crystal; symmetry; functional; shear modulus G [GPa]; elastic modulus [GPa]
LiO6V3; R3, rhombohedral; r2SCAN; 64; 171
Ca2P6Rh6Sr; Immm, orthorhombic; r2SCAN; 48; 125
MoN2Ti; Pmmn, orthorhombic; r2SCAN; 216; 532
Na2NiO2; Cmc2_1, orthorhombic; r2SCAN+U; 32; 84
CCoPr2; Immm, orthorhombic; r2SCAN; 27; 68
Pt5Th3; P-62m, hexagonal; r2SCAN; 41; 112
Si2C2H3Cl5; P-1; r2SCAN; 2; 6
Li2Cu2ZrSe4; I-42m; r2SCAN; 14; 37
Al8Cu4Ho; I4/mmm, tetragonal; r2SCAN; 74; 183
Cu5Li2O14Si4; P-1, triclinic; r2SCAN+U; 53; 131
Mn7O12Sm; Im-3, cubic; r2SCAN; 82; 219
GaMn2Sn; I4mm, tetragonal; r2SCAN; 49; 119